Compound & System & Method & Remark & Fermi contact term for ⁶⁹Ga [MHz] & Ga-69 dipolar hyperfine constant A_dip (A∥ = A_iso + 2A_dip) [MHz] \\
\hline
hexagonal gallium(III) nitride & Mo in an interstitial position, charge +1, spin 1/2, about C3v symmetry, nucleus: Ga with 4 N at 1.82 to 2.20 Å and 1 Mo at 2.30 Å, 2.3 Å from the atom with the most spin, mean of 3 alike & HSE06 & the isotropic part lacks core polarization & -65.0 & 2.00 \\